P42/nmc tetragonal ZrO2, Ca on 6.25% of cation sites, compensating O vacancies on 3.12% of O sites (coherent with the (111) plane of the polar phase at -2% biaxial strain, in its own most stable orientation, one SQS supercell (Zr30Ca2O62)) was studied in r²SCAN (remark: the same calculation in r2SCAN+rVV10 missed its lab check; the tetragonal cell is distorted, and is tetragonal only on average), where its energy relative to the antipolar Pbca film equals -25.2 meV per formula unit.